{"formula": "freestanding (001)-oriented HfO₂ thin film 6 cation layers thick, cut from the ferroelectric orthorhombic Pca2_1 phase", "case": "c-axis polarization, 1×2 cell (52 Å²) containing 1 O vacancy and 1 Mg in place of Hf, the dopants in the outermost cation plane on the P+ side, with 2 OH⁻ adsorbed on P+ and 2 H⁺ on P−", "xc": "r2SCAN on r2SCAN+rVV10 geometries", "remark": "not checked against measurements", "solution energy (taking up rock-salt MgO and giving off monoclinic HfO2) [eV per Mg]": 0.264}